{"formula": "OH-terminated wz-CoO(0001), 5.7 bridge-bonded OH per nm², a model for cobalt's native oxide", "case": "bis(ethylcyclopentadienyl)ruthenium adsorbed on a full inhibitor layer of butylphosphonic acid (bound by BuPO3H2 → PC4H10O3* + H*; 2.8 per nm²), surface cell area 1.40 nm²", "xc": "transition-state theory on optB88-vdW//r2SCAN+rVV10", "remark": "not checked against measurements; this method nearly closes the oxide's gap; with estimated vibrations", "Arrhenius activation energy of molecular desorption (250 °C) [eV]": 1.18, "log10 of the rate constant of molecular desorption in s⁻¹ (150 °C)": 4.1, "log10 of the rate constant of molecular desorption in s⁻¹ (250 °C)": 6.9, "log10 of the rate constant of molecular desorption in s⁻¹ (350 °C)": 8.7}
{"formula": "amorphous SiO2 with 4.1 OH per nm²", "case": "tetrakis(dimethylamido)hafnium adsorbed on a full inhibitor layer of octylphosphonic acid (bound by OctPO3H2 + OH* → PC8H18O3* + H2O; 4.1 per nm²), less one molecule per cell,, 1.45 nm² cell", "xc": "transition-state theory on r2SCAN+rVV10", "remark": "not checked against measurements; one patch of a glass that a learned potential made; the reference layer relaxed to a lower form; the slab has a lower form; with estimated vibrations", "Arrhenius activation energy of molecular desorption (250 °C) [eV]": 0.74, "log10 of the prefactor of molecular desorption in s⁻¹ (250 °C)": 19.1, "log10 of the rate constant of molecular desorption in s⁻¹ (150 °C)": 10.3, "log10 of the rate constant of molecular desorption in s⁻¹ (250 °C)": 12.0}
{"formula": "bare ruthenium(0001)", "case": "imidazole adsorbed, surface cell area 1.01 nm²", "xc": "transition-state theory on rev-vdW-DF2//r2SCAN+rVV10", "remark": "this method missed its lab check on desorption", "Arrhenius activation energy of molecular desorption (250 °C) [eV]": 1.67, "log10 of the rate constant of molecular desorption in s⁻¹ (150 °C)": -1.3, "log10 of the rate constant of molecular desorption in s⁻¹ (250 °C)": 2.6, "log10 of the rate constant of molecular desorption in s⁻¹ (350 °C)": 5.1, "log10 of the rate constant of molecular desorption in s⁻¹ (450 °C)": 6.9}
{"formula": "aminated m-HfO2(001) with 3.8 bridging NH2/nm² and 3.8 bridging OH/nm²", "case": "HfCl4 adsorbed, surface cell area 1.06 nm²", "xc": "transition-state theory on HSE06-D3(BJ)//r2SCAN+rVV10", "remark": "not checked against measurements; the slab has a lower form", "Arrhenius activation energy of molecular desorption (250 °C) [eV]": 2.54, "log10 of the rate constant of molecular desorption in s⁻¹ (150 °C)": -12.9, "log10 of the rate constant of molecular desorption in s⁻¹ (250 °C)": -7.1, "log10 of the rate constant of molecular desorption in s⁻¹ (350 °C)": -3.2, "log10 of the rate constant of molecular desorption in s⁻¹ (450 °C)": -0.3}